Crystal; Case; Method; Remark; Thermodynamic threshold (T = 0 K) [eV]
gas-phase dissociative attachment (e + BCl3(OH2) → Cl + BCl2(OH2)⁻, anion made up of weakly associated fragments); -; PBE0-D3(BJ)//ωB97X-D3(BJ); not checked against measurements; 3.43
gas-phase dissociative electron attachment e⁻ + AlF3(py) → AlF2(py)⁻ + F; py: pyridine; r2SCAN-D4//ωB97X-D3(BJ); "not checked against measurements; a ground state's spin is unsure"; 5.86
Cl⁺ fragment ion production via e⁻ + NHCl2 → NHCl + Cl⁺ + 2e⁻ in the gas phase; -; ωB97M-V//ωB97X-D3(BJ); not checked against measurements; 15.01
gas-phase ion-pair formation e⁻ + AlMe2(SiMe3) → AlMe2⁺ + SiMe3⁻ + e⁻; -; B2GP-PLYP-D3(BJ)//ωB97X-D3(BJ); not checked against measurements; 8.24
ion-pair dissociation of gaseous OsF into Os⁺ and F⁻ by electron impact; -; ωB97M-V//ωB97X-D3(BJ); "not checked against measurements; includes a large, rough spin-orbit shift"; 9.57
gas-phase dissociative electron attachment e⁻ + SnHEt → SnH⁻ + C2H5; -; r2SCAN-D4//ωB97X-D3(BJ); not checked against measurements; 0.57
dissociative electron attachment to gas-phase S2F2 yielding F⁻ and SSF; parent molecule: disulfur difluoride; CCSD(T)//ωB97X-D3(BJ); not checked against measurements; -0.24
gas-phase EI fragmentation pathway AlCl(OSiH3) + e⁻ → [AlCl]⁺ + SiH3O + 2e⁻; -; CCSD(T)//ωB97X-D3(BJ); not checked against measurements; 12.99
the gas-phase dissociative ionization e⁻ + SiH2(NCO) → SiH(NCO)⁺ + H + 2 e⁻; -; B2GP-PLYP-D3(BJ)//ωB97X-D3(BJ); not checked against measurements; 11.22
gas-phase dissociative ionization e⁻ + SiCl2(OtBu) → SiCl(OtBu)⁺ + Cl + 2 e⁻; -; PBE0-D3(BJ)//ωB97X-D3(BJ); not checked against measurements; 11.45
the gas-phase dissociative electron attachment e⁻ + AsH(OH) → AsH + OH⁻; -; ωB97M-V//ωB97X-D3(BJ); not checked against measurements; 1.56
gas-phase ion-pair formation e⁻ + SiMe(OH)2 → SiMe(OH)⁺ + OH⁻ + e⁻; -; PBE0-D3(BJ)//ωB97X-D3(BJ); not checked against measurements; 10.39
the gas-phase dissociative electron attachment e⁻ + SiMe(OSiH3) → Si(OSiH3) + CH3⁻; -; ωB97M-V//ωB97X-D3(BJ); not checked against measurements; 3.18
the gas-phase dissociative ionization e⁻ + TiCp2Me2 → TiCp2Me + CH3⁺ + 2 e⁻; -; ωB97M-V//ωB97X-D3(BJ); not checked against measurements; 11.38
gas-phase reaction e + AlF(NH2)2 → NH2⁺ + AlF(NH2) + 2e; -; r2SCAN-D4//ωB97X-D3(BJ); not checked against measurements; 15.42
electron-induced fragmentation of gas-phase GeF into F⁺, a neutral germanium atom and 2 outgoing electrons; -; ωB97M-V//ωB97X-D3(BJ); "not checked against measurements; an atom's spin-orbit lowering may be too small"; 22.71
gas-phase dissociative electron attachment e⁻ + TiCl3(OMe) → TiCl3 + OCH3⁻; -; B2GP-PLYP-D3(BJ)//ωB97X-D3(BJ); not checked against measurements; 2.79
the gas-phase ion-pair formation e⁻ + WF4(NH2) → WF4⁺ + NH2⁻ + e⁻; -; PBE0-D3(BJ)//ωB97X-D3(BJ); not checked against measurements; 11.98
gas-phase dissociative electron attachment e⁻ + InH2(hmds) → InH(hmds)⁻ + H; hmds: bis(trimethylsilyl)amido; B2GP-PLYP-D3(BJ)//ωB97X-D3(BJ); not checked against measurements; 0.88
the gas-phase dissociative electron attachment e⁻ + B(vinyl)Cl2 → BCl2 + C2H3⁻; -; r2SCAN-D4//ωB97X-D3(BJ); not checked against measurements; 4.16
gas-phase ion-pair formation e⁻ + THF → C4H7O⁺ (SMILES [CH]1CCCO1) + H⁻ + e⁻; parent molecule: tetrahydrofuran; B2GP-PLYP-D3(BJ)//ωB97X-D3(BJ); not checked against measurements; 9.49
gas-phase dissociative electron attachment e⁻ + RuCpMe(CO)2 → RuCp(CO)2⁻ + CH3; -; B2GP-PLYP-D3(BJ)//ωB97X-D3(BJ); not checked against measurements; 0.27
the gas-phase dissociative ionization e⁻ + BH2(NCO) → BH(NCO)⁺ + H + 2 e⁻; -; ωB97M-V//ωB97X-D3(BJ); not checked against measurements; 11.23
gas-phase dissociative electron attachment e⁻ + Pd(allyl)F → PdF + allyl⁻; -; B2GP-PLYP-D3(BJ)//ωB97X-D3(BJ); not checked against measurements; 2.61
dissociative electron attachment to gas-phase GeH3(CF3) yielding H⁻ and GeH2(CF3); -; r2SCAN-D4//ωB97X-D3(BJ); not checked against measurements; 2.82
the gas-phase dissociative electron attachment e⁻ + SiMe2(iPr) → SiMe(iPr)⁻ + CH3; -; CCSD(T)//ωB97X-D3(BJ); not checked against measurements; 2.08
the gas-phase dissociative ionization e⁻ + Mo(PhEt)(CO)3 → Mo(CO)3 + PhEt⁺ + 2 e⁻; PhEt: ethylbenzene; B2GP-PLYP-D3(BJ)//ωB97X-D3(BJ); not checked against measurements; 11.70
electron-induced dipolar dissociation (DD) of an isolated Ir(O2CH) molecule into Ir⁺ and [O2CH]⁻; -; CCSD(T)//ωB97X-D3(BJ); "not checked against measurements; a ground state's spin is unsure"; 8.39
the gas-phase dissociative ionization e⁻ + SnCl(NH2)2 → Sn(NH2)2 + Cl⁺ + 2 e⁻; -; CCSD(T)//ωB97X-D3(BJ); not checked against measurements; 14.90
the gas-phase dissociative electron attachment e⁻ + SnFCl3 → SnFCl2 + Cl⁻; -; ωB97M-V//ωB97X-D3(BJ); not checked against measurements; -0.02
dissociative attachment of a free electron to RuHF2 (gas phase, products RuHF⁻ and F); -; B2GP-PLYP-D3(BJ)//ωB97X-D3(BJ); not checked against measurements; 2.85
gas-phase ion-pair formation e⁻ + AlMe(NH2) → AlMe⁺ + NH2⁻ + e⁻; -; CCSD(T)//ωB97X-D3(BJ); not checked against measurements; 10.07